Computed values

- V_Ge near the SiO2/Si0.5Ge0.5(001) interface with Si0.5Ge0.5 coherently strained to Si, 6.2 Å from interface 2 on the Si0.5Ge0.5 side, at a site with 2 Ge and 2 Si nearest neighbours: HSE06 (remark: one site in one model) integrated spin density in charge state -2 0.00 Bohr magnetons, minimum Si-Ge distance across the vacancy (q = -2) 2.58 Å